When the interface of In$_{0.9375}$Al$_{0.0625}$As$_{0.3125}$P$_{0.6875}$ with ZnSeTe (Te content 75%), coherently strained to (110)-oriented InAs$_{0.5}$P$_{0.5}$ is calculated with HSE06+SOC (remark: this method failed a lab check: barrier for electrons), the conduction band lineup (ZnSe$_{0.25}$Te$_{0.75}$ measured from In$_{0.9375}$Al$_{0.0625}$As$_{0.3125}$P$_{0.6875}$) is 0.916 eV.